First-principles data

[GGA-PBEsol] VRu2Zn (Fm-3m, cubic), (110) surface, film thickness 8.4 Å: γ_surf = 2.5 J m⁻²
[LDA] HfFeGe (P4/nmm, tetragonal), (001) surface, film thickness 12.4 Å: work function Φ = 3.7 eV
[HSE] Pt2Si (P31m, trigonal), tin dopant on a platinum site (Sn_Pt) (11-fold site), substitution level 1/18: D(E) averaged from about 0.4 eV below to about 0.4 eV above EF = 0.192 states/eV per atom
[MACE-MPA-0 (machine-learned potential)] Pd3Se2 (Cmcm, orthorhombic), bromine dopant on a selenium site (Br_Se) (8-fold site), substitution level 1/12: ΔE_sub = 0.5 eV
[GGA-PBEsol] Ba6RhSb2 (P31m, trigonal), neutral hydrogen interstitial (H_i), relative to the pure elements, supercell of 27 atoms: formation energy = -0.8 eV
[GGA-PBEsol] BaCaAu2 (P4/mmm, tetragonal), (110) surface, film thickness 5.3 Å: work function Φ = 2.4 eV
[HSE] SrCu12 (C2/m), neutral Cu vacancy (12-fold site), 26-atom cell, Cu-rich (remark: doubtful: it includes the strain energy of another functional's geometry): formation energy = 0.8 eV
[vdW-DF2] RhPd3Te6 (R3, rhombohedral), iron dopant on a palladium site (Fe_Pd) (site 2 of 3), substitution level 1/12 (remark: doubtful): D(E) averaged from about 0.4 eV below to about 0.4 eV above EF = 0.534 states/eV per atom
[r²SCAN] VTiSi4 (F222, orthorhombic), (110) surface, film thickness 6.0 Å: D(E) averaged from about 0.2 eV below to about 0.2 eV above EF = 0.464 states/eV per atom, spin polarisation of the electronic states near the Fermi level = 29.72 %, maximum site-projected spin moment = 1.542 μ_B
[HSE] CaTiO3 (Imma, orthorhombic), phosphorus dopant on an oxygen site (P_O) (4-fold site), substitution level 1/24: calculated max. energy gap near EF = 1.562 eV, calculated energy separation between the highest filled and lowest empty states = 1.562 eV, net spin magnetization integrated over the cell = 1 μ_B, maximum site-projected spin moment = 0.432 μ_B [measured: undoped CaTiO3 (Pnma): band gap 3.4 eV (ceramic, approximate)]
[optPBE-vdW] LaPd4Zn (Cmmm), neutral Zn vacancy, 36-atom cell: D(E) averaged from about 0.4 eV below to about 0.4 eV above EF = 0.413 states/eV per atom
[HISS+SOC] BaSn2O3 (C2/c), (110) surface, 10.0 Å film: calculated VBM–CBM gap = 2.0 eV
[r²SCAN+SOC] IrIn3 (P42/mnm, tetragonal), thallium dopant on an indium site (Tl_In) (2-fold site), substitution level 1/24 (remark: doubtful: it includes the strain energy of another functional's geometry): ΔE_sub = 0.5 eV
[r²SCAN] Mg2PdAu8 (C2/m), (110) surface, 11.6 Å film: average nearest-neighbour interatomic distance = 2.782 Å, slab thickness between the outermost nuclei = 11.01 Å, shortest interatomic distance d_min = 2.710 Å
[r²SCAN] Zr6Sn2Ge (P-62m, hexagonal): calculated VBM–CBM gap = 0.0 eV
[r²SCAN] La2Pd3AuSb4 (C222, orthorhombic), lead dopant on an antimony site (Pb_Sb) (site 2 of 3), substitution level 1/12: ΔE_sub = 0.4 eV